| formula | system | functional | result |
|---|---|---|---|
| third transition state in the aqueous cleavage of the Si-N bond of Si(NH2)3-N(SiH3)2 (a cluster model of silicon nitride) by acetic acid | 3 further explicit waters, etchant at 1 mol/L, associative path; at this point: Si-O forms | ωB97M-V/SMD//B3LYP-D4 | WBI(Si–N_leaving) 0.66; charge of the central Si in Knizia's intrinsic atomic orbital scheme 1.71 e; intrinsic atomic orbital (IAO) charge of the departing nitrogen -1.33 e; Si-O Wiberg bond order (forming bond) 0.16 |
| first transition state in the aqueous cleavage of the Si-N bond of Si(NH2)(OH)2-NHSiH3 (a cluster model of silicon nitride) by F⁻ | 3 further explicit waters, etchant at 1 mol/L, associative path; at this point: Si-F forms | ωB97M-V/SMD//B3LYP-D4 | WBI(Si–N_leaving) 0.76; charge of the central Si in Knizia's intrinsic atomic orbital scheme 1.83 e; intrinsic atomic orbital (IAO) charge of the departing nitrogen -1.19 e; Si-F Wiberg bond order (forming bond) 0.14 |